rock salt magnesium oxide, +0.5% uniaxial deformation along [111] by DFT-r2SCAN -> ΔE vs. the undeformed cell 0.215 meV/atom, longitudinal stress in uniaxial tension (+) or compression (−) 1.827 GPa
BaIn2Sc [P4/mmm], fixed BaYIn2 cell by WC -> mean density of states in a window of roughly ±0.2 eV centred on EF 0.850 states/eV per atom, average vF 3.679 10⁵ m/s
Al2As2GaP [P3m1], ε_biax = +1.2% in the (0001) plane by DFT-r2SCAN -> ΔE vs. the undeformed cell 3.485 meV/atom, mean in-plane normal stress in the tension-positive convention 2.111 GPa
RbKH2I4 [I222] by DFT-HSE06 -> computed band gap 4.69 eV